Simulation summary

PET-OMat-S (machine-learned potential) predicts that La<sub>2</sub>S<sub>2</sub>Te (P-3m1, trigonal) has a volume per atom of 30.5 Å³ per atom. PBEsol gives vanadium dioxide (VO<sub>2</sub>) (Pnnm, orthorhombic) (at the lattice parameters of MnO<sub>2</sub>) a magnetic moment per atom of 0.33 μ_B/atom. Tersoff (force field) gives GeSi<sub>2</sub> (Imma, orthorhombic) (-1% axial strain in the [010] direction) a volume per atom of 20.7 Å³ per atom. HSE06 gives Ag<sub>4</sub>CaSb<sub>2</sub> (R-3m, rhombohedral) (remark: without LO-TO splitting) a maximum zone-center phonon frequency (no LO-TO splitting) of 168 cm⁻¹. r2SCAN gives GaAlRh<sub>3</sub>Fe (I4/mmm, tetragonal) a volume per atom of 13.4 Å³ per atom. MACE-MPA-0 (machine-learned potential) predicts that ZnCuY<sub>2</sub>P<sub>2</sub>O<sub>2</sub> (P-4m2, tetragonal) (at the lattice parameters of Y<sub>2</sub>CuZnAs<sub>2</sub>O<sub>2</sub>) (remark: without LO-TO splitting) has a maximum zone-center phonon frequency (no LO-TO splitting) of 458 cm⁻¹. PBEsol gives Cs2BrClF4 (P2/m) an average high-frequency dielectric constant of 2.315 and a direction-averaged n(0) of 1.522. r2SCAN+rVV10 predicts that Al<sub>6</sub>Ga<sub>2</sub>Ni (P-62m, hexagonal) has a density of states N(E) averaged over approximately E<sub>F</sub> ± 0.2 eV of 0.203 states/eV per atom. PET-OMat-S+D3(BJ) (machine-learned potential) gives zinc metagermanate (ZnGeO<sub>3</sub>) (Amm2, orthorhombic) (+1.6% axial strain in the [010] direction) a volume per atom of 14.6 Å³ per atom. HSE06 gives RhNaS<sub>2</sub> (R-3m, rhombohedral) a formation energy from the elements of -0.74 eV per atom. PET-OMat-S (machine-learned potential) gives Mo<sub>6</sub>NbTa (P4/mmm, tetragonal) a Hill-averaged shear modulus G<sub>H</sub> of 94.35 GPa, an E<sub>VRH</sub> of 249.4 GPa, a second-order elastic constant C<sub>11</sub> of 352.7 GPa, a second-order elastic constant C<sub>12</sub> of 196.9 GPa, a second-order elastic constant C<sub>13</sub> of 149.7 GPa and a second-order elastic constant C<sub>33</sub> of 400.9 GPa. PBEsol gives Pt<sub>2</sub>TiZrSi<sub>2</sub> (P-4m2, tetragonal) a calculated direct band gap of 1.143 eV. r2SCAN predicts that ZnZr<sub>2</sub>Mg (P4mm, tetragonal) has a density ρ of 5.516 g/cc, a nearest-neighbor distance averaged over all atoms of 2.924 Å, a unit-cell edge length a of 3.127 Å, a cell parameter along the c axis of 8.380 Å and a mean radius of the first coordination shell around the zirconium site of 3.160 Å. r2SCAN gives Cu2Al2SeSTe2 (C2) a hole effective mass (harmonic mean over directions) of 0.400 m_0, a frequency of the highest optical mode at Γ in the computed cell of 382.5 cm⁻¹ and a formation energy referenced to the I212121 phases of CuAlSTe and CuAlSeTe of -1.552 meV/atom. rVV10 predicts that SnMnSr (P4/nmm, tetragonal) (at the lattice parameters of BaMnSn) has a magnetic moment per atom of 0.00 μ_B/atom. PBEsol gives Zn<sub>3</sub>Rh<sub>2</sub>Ba (P6/mmm, hexagonal) (remark: without LO-TO splitting) a maximum zone-center phonon frequency (no LO-TO splitting) of 238 cm⁻¹. optPBE-vdW gives Pd<sub>3</sub>Zr (Pm-3m, cubic) (remark: without LO-TO splitting) a maximum zone-center phonon frequency (no LO-TO splitting) of 189 cm⁻¹. HSE06 predicts that Nb3Mo2Rh (P4/mmm) (remark: doubtful: it includes the strain energy of another functional's geometry) has a formation energy from the elements of -0.29 eV per atom. r2SCAN+D3(BJ) predicts that 1T-hafnium diselenide (P-3m1, trigonal) (+0.75% equibiaxial strain in (0001)) has an ε<sub>zz</sub> (z normal to the (0001) plane) of -0.329 %. r2SCAN+D3(BJ)-ATM gives ZrHfSe<sub>2</sub>Te<sub>2</sub> (Cm, monoclinic) (+1.5% equibiaxial strain in (100)) a volume per atom of 29.1 Å³ per atom. r2SCAN gives Ge<sub>6</sub>SiC (P3m1, trigonal) (biaxially strained by +1.5% in the (0001) plane, cell otherwise fixed) a lowest q = 0 optical phonon frequency ν<sub>opt</sub> (minus sign if imaginary) of 56.97 cm⁻¹. r2SCAN+D3(BJ) gives Be2Zn3S3Se2 (R3m) a calculated bandgap of 2.74 eV. HSE06 gives Hf8Ir2AgAu (I4/mmm) a formation energy from the elements of -0.51 eV per atom. HISS+SOC predicts that Zn<sub>5</sub>S<sub>3</sub>Te<sub>2</sub> (R3m, rhombohedral) has a calculated bandgap of 1.20 eV.